Simulation summary

With DFT-HSE06, we obtain for Np2Rh2In (P4/mbm, tetragonal) a theoretical band gap E_g of 0.00 eV.
With GW (G0W0 from r2SCAN), we obtain for Ge3Si(0 0 1) (P21/m, monoclinic) (d_slab = 13.0 Å, hydrogen termination) a theoretical band gap E_g of 1.42 eV.
With DFT-HSE06, we obtain for Hf2SnGeO8 (I-4m2, tetragonal) a theoretical band gap E_g of 5.12 eV.
With HSE06+D3, we obtain for Bi4SeTe5 (P2/m, monoclinic) a theoretical band gap E_g of 0.71 eV.
Calculations on a slab model of the (100) surface of CaFe2SiP (thickness of about 8 Å, with substitution of the outermost Ca by Sr) with DFT-HSE06 yield a theoretical band gap E_g of 0.00 eV.
Calculations on RhCu3(1 0 0) (I4/mmm, tetragonal) (slab thickness = 7.3 Å) with DFT (LDA) yield a theoretical band gap E_g of 0.00 eV.
Calculations on Nb3MoCoNiCu2 (Pmm2) with r2SCAN+rVV10 yield a theoretical band gap E_g of 0.00 eV.
Calculations on the (001) surface of CoCu2Al8 (C2/m) (14.9 Å film) with DFT-PBEsol yield a theoretical band gap E_g of 0.00 eV.
With DFT-PBEsol, we obtain for IrNi3B2(0 0 1) (C2/m, monoclinic) (slab thickness = 12.0 Å) a theoretical band gap E_g of 0.00 eV.
Calculations on the (11-20) surface of Ge3Si2C (P3m1) (9.2 Å film) with r2SCAN+rVV10 (remark: doubtful: the gap is so narrow that the bands may be crossed or inverted) yield a theoretical band gap E_g of 0.06 eV.
Calculations on a (100) film of Pd2Au6Al (about 14 Å thick (on the ordered crystal's own axes)) with HISS+SOC yield a theoretical band gap E_g of 0.00 eV.
With HISS, we obtain for TiIr5 (Cmmm) a theoretical band gap E_g of 0.00 eV.
With DFT-HSE06, we obtain for Fe2Bi3SbF16 (Cm, monoclinic) a theoretical band gap E_g of 3.24 eV.
Calculations on GaNbO4(1 1 0) (Pnc2, orthorhombic) (slab thickness = 8.5 Å) with DFT-HSE06 yield a theoretical band gap E_g of 4.73 eV.
With TM, we obtain for NiAs-type CoSb (P63/mmc) a theoretical band gap E_g of 0.00 eV.
With DFT-HSE06, we obtain for MgZnCdHgTe4 (I-4) a theoretical band gap E_g of 1.56 eV.
With DFT-HSE06, we obtain for Al2Te3(0 1 0) (Cc, monoclinic) (slab thickness = 19.0 Å) a theoretical band gap E_g of 1.75 eV. When bulk Al2Te3 (hexagonal, P63mc) is measured, the band gap is 2.3 eV.
With r2SCAN+D3(BJ), we obtain for HfZrTi2Se8 (C2/m, monoclinic) (remark: doubtful: the gap is so narrow that the bands may be crossed or inverted) a theoretical band gap E_g of 0.04 eV.
With N12-SX, we obtain for Zn2AlInN2O2 (Pc, monoclinic) a theoretical band gap E_g of 2.46 eV.
With HISS, we obtain for the (11-20) surface of SrMg2Rh (R3m) (11.5 Å film) a theoretical band gap E_g of 0.00 eV.
With DFT-HSE06, we obtain for NbMoCo4(10-10) (P-3m1, trigonal) (slab thickness = 4.0 Å) a theoretical band gap E_g of 0.00 eV.
Calculations on Zr6Co4AgAu (I4/mmm, tetragonal) with HSE12s yield a theoretical band gap E_g of 0.00 eV.
Calculations on InBi(1 0 1) (P4/nmm, tetragonal) (slab thickness = 13.8 Å) with HSE12+SOC yield a theoretical band gap E_g of 0.00 eV.
Calculations on Cd2SeTe(1 1 0) (I-42d, tetragonal) (slab thickness = 8.9 Å) with DFT-HSE06 yield a theoretical band gap E_g of 2.19 eV.
Calculations on CuCdGaS3(0 1 0) (Cm, monoclinic) (slab thickness = 5.7 Å) with HSE12s yield a theoretical band gap E_g of 2.46 eV.
With HSE03, we obtain for a 2D sheet of TaMoS2Te2 (Pm, monoclinic) (1 monolayer) a theoretical band gap E_g of 0.00 eV.
With DFT-PBEsol, we obtain for the (11-20) surface of UPt (R-3m) (8.5 Å film) a theoretical band gap E_g of 0.00 eV. In the lab, bulk UPt (phase not stated) shows a band gap of 0 eV (a metal, no gap).
With optB88-vdW, we obtain for Ti2TaAl9(1 0 0) (C2/m, monoclinic) (slab thickness = 6.8 Å) a theoretical band gap E_g of 0.00 eV.
With DFT-HSE06, we obtain for MgCd5Hg2Se8 (Cm, monoclinic) a theoretical band gap E_g of 1.02 eV.
With DFT-PBEsol, we obtain for Ti4VGa3(1 0 0) (I4/mcm, tetragonal) (slab thickness = 10.0 Å) a theoretical band gap E_g of 0.00 eV.
Calculations on Y2NiAs2(11-20) (P63/mmc, hexagonal) (slab thickness = 6.1 Å) with DFT-r2SCAN yield a theoretical band gap E_g of 0.19 eV.
With DFT-HSE06, we obtain for Cd3SnSe4(1 0 0) (I-42m, tetragonal) (slab thickness = 12.5 Å) a theoretical band gap E_g of 1.16 eV.